Calculated properties

Calculations on Ta3B4 (tantalum boride) (Immm) with PBEsol yield a density of states within about 0.4 eV of the Fermi energy of 0.267 states/eV per atom. With PET-OMat-S (machine-learned potential), we obtain for a sheet of HfSn2TeS4Se an enthalpy of formation of -0.66 eV per atom. Calculations on a slab cut parallel to the (100) plane of VO2 (vanadium oxide) (about 9 Å thick) with PBE yield a unit cell dimension a of 2.843 angstrom, a lattice parameter b of 4.587 angstrom, an average nearest-neighbor distance of 1.840 angstrom and a height difference Δz between the highest and lowest atoms of 8.832 angstrom. Calculations on neutral interstitial oxygen (O_i) in intermetallic Au2Ag (P-3m1) (27-atom cell, Ag-rich) with PBEsol yield a formation energy E_f of 1.52 eV. Calculations on a neutral zinc vacancy (V_Zn) in spinel ZnGa2O4 (28-atom cell, from the pure elements) with MACE-MPA-0 (machine-learned potential) yield a formation energy E_f of 6.17 eV. Calculations on iron replacing zinc (Fe_Zn) (site 1 of 3) in Zn3TeO6 (R3) (16.7% Fe) with r2SCAN yield a unit cell dimension a of 5.212 angstrom, a cell length c of 13.84 angstrom, an average distance from the dopant site to its 6 nearest neighbors of 2.070 angstrom and a ΔV_atom/V_atom of 1.175 %. With PBEsol, we obtain for rocksalt CaS(001) (8.5 Å film) an average nearest-neighbor distance of 2.784 angstrom, a slab thickness between the outermost nuclei of 5.676 angstrom and a minimum distance between any two atoms of 2.750 angstrom. Calculations on silver replacing nickel (Ag_Ni) in intermetallic PtNiAl4 (I422) (25% Ag) with revPBE+SOC yield a density of states within about 0.4 eV of the Fermi energy of 0.418 states/eV per atom. Calculations on Pr2O2Se (P-3m1) with PBEsol yield a net spin moment of 0.80 μB per atom. With LDA, we obtain for a neutral tellurium-on-platinum antisite (Te_Pt) (next to 5 Se and 1 Te) in Pt3TeSe5 (Cm) (27-atom cell, from the pure elements) (remark: doubtful: it includes the strain energy of another functional's geometry) a formation energy E_f of 1.25 eV. With LDA, we obtain for a two-dimensional structure of ordered W0.5Mo0.5Te2 (Pmn21) (4 layers) a work function φ of 3.98 eV. Calculations on Al substituting for Fe in FeCoNi2B4 (Pm) (1 in 4) with PBE yield a density of states within about 0.4 eV of the Fermi energy of 0.422 states/eV per atom. Calculations on a neutral tungsten vacancy (V_W) (site 3 of 3) in ordered W0.75Mo0.25O3 (P4) (32-atom cell) with PBE yield a mean radial shift ⟨Δr⟩ of the defect's first neighbours (negative if inward) of -0.408 angstrom and a maximum host-atom displacement of 1.781 angstrom. With PBE+D3(BJ), we obtain for a two-dimensional structure of VTeSe (P3m1) (3 layers) (remark: doubtful) a work function φ of 5.00 eV. Calculations on gallium replacing cadmium (Ga_Cd) in cubic CdTe (1 in 16) with PET-OMat-S (machine-learned potential) yield a substitution energy E_sub of 0.59 eV. With r²SCAN+rVV10, we obtain for iodine replacing tellurium (I_Te) (site 3 of 7) in ordered MoSe0.25Te1.75 (P3m1) (1 in 21) a substitution energy E_sub of 0.83 eV. With PBE, we obtain for strontium replacing lanthanum (Sr_La) in hexagonal La2O3 (16.7% Sr) (remark: doubtful) a total spin magnetic moment of the cell of 0.000 μ_B and a maximum site-projected spin moment of 0.000 μ_B. Calculations on intermetallic SrCu2Ga(11-20) (R-3m) (8.5 Å film) with revPBE+D3(BJ) yield a calculated E_g of 0.00 eV. Calculations on intermetallic VIr3(111) (Pm-3m) (6.6 Å film) with PBEsol yield an E_surf of 2.91 J/m². Calculations on a sheet of SnGeSeTe (P21/m) (4 layers) with rev-vdW-DF2 yield an average nearest-neighbor distance of 2.724 angstrom, a height difference Δz between the highest and lowest atoms of 20.27 angstrom and a mean interlayer distance of 5.797 angstrom. With r²SCAN+SOC, we obtain for Sn3PbGe2Si2 (Fmm2) (remark: doubtful: it includes the strain energy of another functional's geometry) an enthalpy of formation of 0.18 eV per atom. Calculations on ZrGeO4 (F222) (under +1.5% of biaxial strain in the (110) plane (on the ordered crystal's own axes)) with LDA yield a unit cell dimension a of 5.243 angstrom, a lattice parameter b of 5.437 angstrom and a cell length c of 10.35 angstrom. With PBEsol, we obtain for potassium replacing strontium (K_Sr) in SrPtSi (strontium platinum silicide) (P213) (1 in 8) a substitution energy E_sub of 1.69 eV. Experiment gives CdSnAs2 (I-42d) a band gap of 0.26 eV (chalcopyrite). With HSE06+D3(BJ), we obtain for chalcopyrite CdSnAs2 a calculated E_g of 0.24 eV. Calculations on a neutral titanium vacancy (V_Ti) in BaTiO3 (barium titanium oxide) (Amm2) (under +2.4% of biaxial strain in the (001) plane, 30-atom cell, from the pure elements) with RPBE (remark: doubtful: it includes the strain energy of another functional's geometry) yield a formation energy E_f of 13.71 eV. When PbSe (Fm-3m) is measured, the band gap is 0.27 eV (cubic, 300 K). With PBEsol, we obtain for B1 PbSe a calculated maximum gap around the Fermi energy of 0.335 eV and a calculated HOMO-LUMO gap of 0.335 eV. With PBE, we obtain for intermetallic PtNiSn2 (Pnnm) an average volume per atom of 19.4 Å3/atom. With PBE+D3(BJ), we obtain for Al3Sb2As (P3m1) a calculated minimum direct energy gap of 0.354 eV. With PBE, we obtain for boron replacing carbon (B_C) in Zr2CS MAX phase (P63/mmc) (1 in 8) a substitution energy E_sub of 0.57 eV. Calculations on a neutral indium-on-gallium antisite (In_Ga) (site 2 of 4) in InGa4P4Sb (Cm) (30-atom cell) with PBE yield a mean radial shift ⟨Δr⟩ of the defect's first neighbours (negative if inward) of 0.134 angstrom and a maximum host-atom displacement of 0.137 angstrom. Calculations on the (11-20) face of La2AgCuSi2 (lanthanum silver copper silicide) (P-6m2) (4.2 Å film) with PBEsol yield an EA of 3.38 eV. With PBEsol, we obtain for a neutral sodium vacancy (V_Na) in B1 NaF (32-atom cell) a maximum site-projected spin moment of 0.092 μ_B.